Computed values

- Sr<sub>3</sub>Hf<sub>2</sub>O<sub>7</sub> member of the Ruddlesden-Popper homologous series, (001) film at 0% biaxial strain, space group Cmc21, the ideal Ruddlesden-Popper cell's axes a ≤ b: DFT (PBEsol) (remark: not checked against measurements) mean Hf polar displacement along the a axis 0.015 Å, avg. Hf polar shift ∥ b 0.015 Å, site-averaged Hf polar displacement δ<sub>c</sub> 0.000 Å, polarization P from ionic displacements and formal charges 5.4 μC cm⁻²
- Sc-doped SrHfO<sub>3</sub> perovskite with 1 Sc on Hf sites and 1 interstitial hydrogen per 8 f.u., most favorable arrangement found, cell and ions relaxed, space group P1, referred to pseudo-cubic axes a ≤ b ≤ c: DFT (PBEsol) (remark: not checked against measurements; includes local shifts around the defects) mean Hf polar displacement along the a axis 0.007 Å, avg. Hf polar shift ∥ b 0.003 Å, site-averaged Hf polar displacement δ<sub>c</sub> 0.015 Å, polarization P from ionic displacements and formal charges 2.2 μC cm⁻²
- SrHfO<sub>3</sub> (perovskite, 8 f.u. cell, 1 Ga in place of Hf, 1 F in place of O), most favorable arrangement found, cell and ions relaxed, space group P1, referred to pseudo-cubic axes a ≤ b ≤ c: DFT-LDA (remark: not checked against measurements; includes local shifts around the defects) mean Hf polar displacement along the a axis 0.001 Å, avg. Hf polar shift ∥ b 0.005 Å, site-averaged Hf polar displacement δ<sub>c</sub> 0.021 Å, polarization P from ionic displacements and formal charges 1.3 μC cm⁻²
- perovskite SrHfO3 with 1 Ta for Hf and 1 N for O in 8 formula units, lowest arrangement found, stress-free, space group P1, pseudocubic axes a ≤ b ≤ c: DFT (PBEsol) (remark: not checked against measurements; includes local shifts around the defects) mean Hf polar displacement along the a axis 0.003 Å, avg. Hf polar shift ∥ b 0.003 Å, site-averaged Hf polar displacement δ<sub>c</sub> 0.006 Å
- 8-formula-unit perovskite SrHfO<sub>3</sub> cell containing 2 Nb in place of Hf and 1 vacant Sr site, most favorable arrangement found, cell and ions relaxed, space group P1, referred to pseudo-cubic axes a ≤ b ≤ c: r²SCAN+rVV10 (remark: not checked against measurements; includes local shifts around the defects) mean Hf polar displacement along the a axis 0.005 Å, avg. Hf polar shift ∥ b 0.004 Å, site-averaged Hf polar displacement δ<sub>c</sub> 0.019 Å
- 8-formula-unit perovskite SrHfO<sub>3</sub> cell containing 2 Ta in place of Hf and 1 vacant Sr site, most favorable arrangement found, cell and ions relaxed, space group P1, referred to pseudo-cubic axes a ≤ b ≤ c: DFT-LDA (remark: not checked against measurements; includes local shifts around the defects) mean Hf polar displacement along the a axis 0.002 Å, avg. Hf polar shift ∥ b 0.007 Å, site-averaged Hf polar displacement δ<sub>c</sub> 0.021 Å
- perovskite-type SrHfO<sub>3</sub> with 2 Y and 1 vacancy, both on the Sr sublattice, per 8 formula units, lowest-energy ordering sampled, stress-free Pm structure, pseudocubic axes labeled so that a ≤ b ≤ c: DFT-LDA (remark: not checked against measurements; includes local shifts around the defects) mean Hf polar displacement along the a axis 0.035 Å, avg. Hf polar shift ∥ b 0.000 Å, site-averaged Hf polar displacement δ<sub>c</sub> 0.037 Å, polarization P from ionic displacements and formal charges 12.7 μC cm⁻²
- Ga-doped SrHfO<sub>3</sub> perovskite with 1 Ga on Hf sites and 1 interstitial hydrogen per 8 f.u., most favorable arrangement found, cell and ions relaxed, space group P1, referred to pseudo-cubic axes a ≤ b ≤ c: r²SCAN+rVV10 (remark: not checked against measurements; includes local shifts around the defects) mean Hf polar displacement along the a axis 0.000 Å, avg. Hf polar shift ∥ b 0.002 Å, site-averaged Hf polar displacement δ<sub>c</sub> 0.018 Å, polarization P from ionic displacements and formal charges 1.2 μC cm⁻²
- SrHfO<sub>3</sub> in the perovskite structure with 1 vacant Sr site and 1 vacant O site for every 8 formula units, lowest-energy ordering sampled, stress-free Pm structure, pseudocubic axes labeled so that a ≤ b ≤ c: r²SCAN+rVV10 (remark: not checked against measurements; includes local shifts around the defects) mean Hf polar displacement along the a axis 0.018 Å, avg. Hf polar shift ∥ b 0.025 Å, site-averaged Hf polar displacement δ<sub>c</sub> 0.000 Å, polarization P from ionic displacements and formal charges 5.1 μC cm⁻²
- perovskite SrHfO3 with 1 Hf vacancy and 2 O vacancies in 8 formula units, lowest arrangement found, stress-free, space group P1, pseudocubic axes a ≤ b ≤ c: r²SCAN+rVV10 (remark: not checked against measurements; includes local shifts around the defects) mean Hf polar displacement along the a axis 0.067 Å, avg. Hf polar shift ∥ b 0.045 Å, site-averaged Hf polar displacement δ<sub>c</sub> 0.015 Å, polarization P from ionic displacements and formal charges 16.7 μC cm⁻²
- perovskite SrHfO3 with 1 Y for Hf and 1 F for O in 8 formula units, lowest arrangement found, stress-free, space group P1, pseudocubic axes a ≤ b ≤ c: DFT-LDA (remark: not checked against measurements; includes local shifts around the defects) mean Hf polar displacement along the a axis 0.013 Å, avg. Hf polar shift ∥ b 0.001 Å, site-averaged Hf polar displacement δ<sub>c</sub> 0.006 Å, polarization P from ionic displacements and formal charges 1.3 μC cm⁻²
- Ca-substituted perovskite SrHfO<sub>3</sub> (4 Ca on Sr sites per 8 formula units), one quasi-random supercell, stress: none, space group: Pm, pseudocubic axes: a ≤ b ≤ c: DFT (PBEsol) (remark: not checked against measurements; the perovskite cell's tilts and polarity may come from its cation order; includes local shifts around the defects) mean Hf polar displacement along the a axis 0.000 Å, avg. Hf polar shift ∥ b 0.006 Å, site-averaged Hf polar displacement δ<sub>c</sub> 0.007 Å